DFT results

| Compound | Symmetry | System | Method | Result |
|---|---|---|---|---|
| tetragonal In2Ni4Rh2BC | I4/mmm, No. 139 | - | SevenNet-l3i5 (machine-learned potential) | lowest zone-center optical phonon frequency (negative if imaginary) 17.02 1/cm |
| Cu2In4SbPTe4 | C222 | - | BEEF-vdW | lowest zone-center optical phonon frequency (negative if imaginary) 40.57 1/cm |
| NiCu4 | I4/m | on the lattice of PdCu4 | PET-OMat-S (machine-learned potential) | lowest zone-center optical phonon frequency (negative if imaginary) 134.4 1/cm |
| tetragonal In5As4Sb | I-4, No. 82 | under +2.4% shear between [001] and [110] | GGA-PBEsol | lowest zone-center optical phonon frequency (negative if imaginary) 52.25 1/cm |
| K2RbPS4 | I-42m | - | PET-OMat-S (machine-learned potential) | lowest zone-center optical phonon frequency (negative if imaginary) 44.05 1/cm |
| orthorhombic CaSrBa2 | Cmm2, No. 35 | - | PET-MAD-S 1.6 (machine-learned potential) | lowest zone-center optical phonon frequency (negative if imaginary) 24.24 1/cm |
| Ca3GaN | Pm-3m | - | LDA | lowest zone-center optical phonon frequency (negative if imaginary) 98.62 1/cm |
| MgY3O | Pm-3m | - | GGA-PBEsol | lowest zone-center optical phonon frequency (negative if imaginary) 128.8 1/cm |
| rhombohedral Sn4NiIr | R-3m, No. 166 | - | r²SCAN | lowest zone-center optical phonon frequency (negative if imaginary) 65.64 1/cm |
| tetragonal Zn5Ni4Cu | P4/mmm, No. 123 | - | MACE-MPA-0 (machine-learned potential) | lowest zone-center optical phonon frequency (negative if imaginary) 63.19 1/cm |
| trigonal Sn2As2Te5 | P-3m1, No. 164 | +2% equibiaxial strain in (0001), other strain components zero | LDA | lowest zone-center optical phonon frequency (negative if imaginary) -33.16 1/cm |
| trigonal BiTaBaO6 | P312, No. 149 | - | r2SCAN+D3(BJ)-ATM | lowest zone-center optical phonon frequency (negative if imaginary) 62.01 1/cm; relative permittivity ε_r (electronic contribution, averaged over directions) 4.183; long-wavelength index of refraction (isotropic average) 2.045; birefringence n_∥ − n_⊥ relative to the optic axis -0.407 |